First-principles data

[DFT (PBEsol)] LaB2O4Cl [C2, monoclinic]: crystal density = 4.06 g cm⁻³
[r2SCAN+rVV10] PbBa4Te4S [R3m, rhombohedral]: crystal density = 5.52 g cm⁻³, decomposition energy (negative if stable) = 30 meV per atom, cohesive energy = 4.34 eV/atom
[r2SCAN+rVV10] Ta2PbS3 [P-3m1, trigonal]: calculated band gap Eg = 0.00 eV
[r2SCAN+rVV10] TeSe2 [P-3m1, trigonal]: average volume per atom = 27.4 A^3/atom